crystal & space group & case & theory & remark & result \\
\hline
amorphous InGaZnO4 (cooled at 3 K/ps) & - & O atom (bonded to 2 In, 1 Ga and 1 Zn at 1.92 to 2.18 Å), defect-free, quenched sample 6 & DFT (r2SCAN) & such values missed their lab check; a learned potential made the glass & ¹⁷O quadrupole coupling constant (C_Q) 1.79 MHz; asymmetry η$_{Q}$ of the quadrupole coupling tensor 0.51 \\
the reaction SiH3Cl* → SiH3* + Cl* on Ni/Si-terminated NiSi(111) precovered with 1.9 Me-amd per nm² & - & 1.54 nm² cell, Me-amd: N,N'-dimethylacetamidinate & RPBE//rev-vdW-DF2 & the layer rearranges into a higher form than its reference, and a lower one may exist; the saddle has no imaginary mode on a rigid slab; the search may have missed a lower arrangement of the layer; a lower path, on which other bonds change too, may exist; the barrier may be too low, as DFT didn't follow the whole path; getting through the layer probably has a higher barrier & reverse barrier referenced to the products adsorbed separately 2.34 eV \\
H_fcc/Ru(0001) at θ_H = 1 & - & C atom (in a molecule with no bond to the surface; bonded to 3 H and Si; one of 3 alike) of intact adsorbed SiMe3(NMe2), areal coverage of 0.99 per square nanometer & r²SCAN ΔSCF on r²SCAN+rVV10 geometries & its lab check passed, but had no case like this; the hole is probably overscreened in this small cell & binding energy of the C 1s photoemission line (zero at the Fermi level, calibrated using one measured line) 283.76 eV \\
α-Al$_{2}$O$_{3}$ & - & germanium–silicon complex (Ge$_\text{Al}$–Si$_\text{Al}$), q = -2, point group C3 & RPBE at r²SCAN's lattice & - & ⟨d(Si–O)⟩ over 3 O neighbors of the defect Si 1.640 Å \\
pristine Ir(111) slab & - & band of the antisymmetric Ru-O stretch of O bonded to Ir and Ru (one mode per cell) at the reacting site after the step RuO4 → RuO3* + O*, 1.0 nm² supercell & DFT-PBEsol & the product may have lower forms & average bond length for the stretching mode 1.809 Å \\
fluorinated monoclinic HfO$_{2}$($\bar{1}$11) (restructured, F-bearing) after a surface uptake of 1.5 HF nm⁻² & - & surface unit cell of 1.31 nm² & r²SCAN+rVV10 & a rebuilt layer, which a real surface needn't reach & Bader charge state (average net charge) of newly added F attached to 2 Hf -0.76 e; ⟨d(F–Hf)⟩ for added F bonded to 2 Hf 2.062 Å \\
anosovite-type Ta$_{3}$N$_{5}$ & - & substitutional rhenium on the tantalum site, 8f position, CN = 6 (N), average neighbour distance 2.09 Å & r²SCAN with HSE06 band edges & - & zero-phonon line (ZPL) for hole capture at q = +1 1.38 eV; E$_{rel}$ (h⁺ capture at q = +1) 0.49 eV; average phonon energy ⟨ħω⟩ for hole trapping at a defect of charge +1 67 meV; lower limit of the Huang-Rhys parameter for hole capture at q = +1 7.4; classical barrier height E$_{b}$ for nonradiative h⁺ capture at q = +1 0.40 eV; emission FWHM at 300 K for hole capture in charge state +1 0.46 eV \\
NH$_{2}$/NH-terminated β-Si$_{3}$N$_{4}$(0001) with 6.0 NH$_{2}$ nm⁻² and 6.0 NH nm⁻² & - & Ta atom (in Cl4Ta; bonded to 4 Cl, and to N of the surface) of the adsorbed product of the step N-H* + TaCl5 → N-TaCl4* + HCl, areal coverage of 0.67 per square nanometer & r²SCAN ΔSCF on r²SCAN+rVV10 geometries & not checked against measurements; the product may have lower forms; less sure for a transition metal in a compound & shift in Ta 4f7/2 core ionisation energy relative to tantalum attached to 5 Cl in TaCl$_{5}$ gas -4.48 eV; ΔBE_initial(Ta 4f7/2) vs. Ta bonded to 5 Cl in TaCl$_{5}$(g) -3.42 eV; final-state term of ΔBE(Ta 4f7/2) vs. gas-phase TaCl$_{5}$ (reference Ta bonded to 5 Cl) -1.06 eV \\
reaction AlH2(N(CH3)2)* → AlH2* + N(CH3)2* on Al/Cu-terminated θ-CuAl2(101) & - & - & optB88-vdW//rev-vdW-DF2 & this method puts whole depositions too far uphill & reaction energy at infinite separation of the adsorbed species 0.41 eV \\
4H-SiC & - & scandium–fluorine complex (Sc$_\text{Si}$–F$_\text{i}$), 4H polytype, charge 0, on the C site with 4 Si at 1.89 Å and the Si site with 4 C at 1.88 to 1.89 Å, atom: C with 1 F at 1.43 Å and 3 Si at 1.87 Å, 1.4 Å from the defect & HSE06 ΔSCF on r²SCAN geometries & such values missed their lab check & carbon 1s core-electron binding energy minus its value at the same site in the defect-free lattice 2.24 eV; C 1s core-level shift with respect to the site-averaged pristine bulk value 2.26 eV \\
amorphous 1:4:1 indium-gallium-zinc oxide & - & Ga atom (bonded to 5 O; 3.49 Å from the defect) at an O vacancy holding two H (charge +2; as one H on metal and a hydroxyl; the missing O was bonded to 3 Ga and 1 Zn; nearest metals Ga at 1.8 Å, Ga at 2.0 Å, Ga at 2.4 Å, Zn at 2.7 Å and Ga at 3.5 Å) & LAK on r²SCAN geometries & such values missed their lab check; a learned potential made the glass & quadrupole interaction constant C_Q of the ⁷¹Ga nucleus 16.0 MHz \\
OH-terminated SiO$_{2}$(101) (α-cristobalite, single silanols, 4.9 OH nm⁻²) & - & etch step (*O)3Si(CH3) + CF3(g) → (*O)3Si(CH2•) + CHF3(g) (CF3• taking H), 1.63 nm² supercell & r²SCAN+rVV10 & - & C-H distance at the transition state (a bond that the reaction forms) 1.39 Å; carbon–hydrogen separation in the transition state for the bond that breaks 1.31 Å; lower bound on the magnitude of the TS imaginary frequency 1489 cm-1 \\
Sn at the Σ5 (001) twist grain boundary in fcc Rh & - & substituting for Rh, 2.77 solute atoms per nm² & PBEsol + Landauer transport & the same calculation in r2SCAN missed its lab check on pure metals' clean boundaries; may not be converged & segregation-induced change in GB specific resistance 0.174 fΩ m²; area-specific resistance 0.595 fΩ m²; mean electron reflectivity 58.4 %; ballistic Landauer conductance per unit area 0.9823 ×10¹⁵ S/m² \\
β-Ga2O3 & C2/m & Ca on Ga's site next to Ge on Ga's site, charge +1, spin 1/2, on the Ga site with 4 O at a mean 1.84 Å and the Ga site with 6 O at a mean 2.00 Å, about C1 symmetry, nucleus: Ge with 4 O at 1.73 to 1.77 Å, part of the defect, 4.85 Å from the atom with the most spin & r²SCAN on HSE06 geometries & - & ⁷³Ge quadrupolar coupling constant -28.4 MHz; Voronoi atomic spin population ρ 0.000 electrons \\
cubic diamond (C) & - & germanium–magnesium complex (Ge$_\text{C}$–Mg$_\text{C}$), charge -1, spin 1/2, about Cs symmetry, nucleus: Ge with 4 C at 1.86 to 2.01 Å and 1 Mg at 2.25 Å, part of the defect, 2.01 Å from the atom with the most spin & DD-PBE0 on HSE06 geometries & - & ⁷³Ge quadrupolar coupling constant -39.1 MHz; Voronoi atomic spin population ρ 0.015 electrons \\
aluminum-doped HfO$_{2}$, antipolar orthorhombic phase (Pbca), 12.5% of cation sites doped, 3.12% of oxygen sites vacant as compensation & - & coherent with the (111) plane of the polar phase at 0% biaxial strain, in its own most stable orientation, one SQS supercell (Hf$_{28}$Al$_{4}$O$_{62}$) & DFT (LDA) & not checked against measurements & smallest pseudocubic lattice constant 4.921 Å; b$_{pc}$ (a$_{pc}$ ≤ b$_{pc}$ ≤ c$_{pc}$) 4.974 Å; longest pseudocubic lattice constant 5.155 Å \\